Simulation summary

At the PBEsol level, a gallium atom occupying a silicon lattice site (site 5 of 9) in GeSi9 (No. 160) (1 in 36) (remark: doubtful) shows a net spin moment of the cell of 0.465 μB and a largest spin moment on one atom of 0.045 μB. According to PBEsol, a neutral N vacancy in zinc-blende GaN (F-43m) (32-atom cell) (remark: doubtful) has a net spin moment of the cell of 0.398 μB and a largest spin moment on one atom of 0.009 μB. According to PBE0, a bismuth atom occupying a selenium lattice site in W2S3Se (No. 31) (1 in 4) (remark: doubtful) has a net spin moment of the cell of 0.000 μB and a largest spin moment on one atom of 0.000 μB. At the PBEsol level, a carbon atom occupying a nitrogen lattice site (next to 3 Al and 1 Sc) in ScGaAl2N4 (No. 6) (under +3% of biaxial strain in the (010) plane ({11-20} on the underlying hexagonal axes), 1 in 16) shows a net spin moment of the cell of 1 μB and a largest spin moment on one atom of 0.388 μB.